LaMgAgGa (space group F-43m)
functional: DFT-r2SCAN
interband ε2 (3 eV): 13
interband ε2 (5 eV): 5.2

Sc3IrAl3Si2 (space group No. 189)
functional: DFT-r2SCAN
interband ε2 (0.5 eV): 13
interband ε2 (0.75 eV): 7.3
interband ε2 (1 eV): 12
interband ε2 (1.25 eV): 24
interband ε2 (1.5 eV): 20
interband ε2 (2 eV): 22

Zr6Ir7Ga16 (space group No. 225)
functional: DFT-r2SCAN
interband ε2 (3 eV): 13
interband ε2 (5 eV): 12

NbFe4Ni (space group F-43m)
functional: DFT-r2SCAN
interband ε2 (0.5 eV): 114
interband ε2 (0.75 eV): 68
interband ε2 (1 eV): 51
interband ε2 (1.25 eV): 41
interband ε2 (1.5 eV): 40
interband ε2 (2 eV): 30

V3MnRu2 (space group No. 123)
functional: DFT-r2SCAN
interband ε2 (0.5 eV): 74
interband ε2 (0.75 eV): 41
interband ε2 (1 eV): 32
interband ε2 (1.25 eV): 34
interband ε2 (1.5 eV): 28
interband ε2 (2 eV): 31

CaAuGa5 (space group No. 123)
functional: DFT-r2SCAN
interband ε2 (0.5 eV): 84
interband ε2 (0.75 eV): 56
interband ε2 (1 eV): 39
interband ε2 (1.25 eV): 36
interband ε2 (1.5 eV): 31
interband ε2 (2 eV): 26

LaPtAl2 (space group Cmcm)
functional: DFT-r2SCAN
interband ε2 (3 eV): 10
interband ε2 (5 eV): 7.7

CaNiGe (space group P4/nmm)
functional: DFT-r2SCAN
interband ε2 (3 eV): 7.4
interband ε2 (5 eV): 6.3

ErPd2Ge (space group No. 62)
functional: DFT-r2SCAN
interband ε2 (3 eV): 12
interband ε2 (5 eV): 7.3

TiTaVRh (space group No. 99)
functional: DFT-r2SCAN
interband ε2 (3 eV): 17
interband ε2 (5 eV): 13

LaRhCu (space group No. 187)
functional: DFT-r2SCAN
interband ε2 (3 eV): 16
interband ε2 (5 eV): 6.4

RaMgSi (space group P4/nmm)
functional: DFT-r2SCAN
interband ε2 (3 eV): 17
interband ε2 (5 eV): 4.7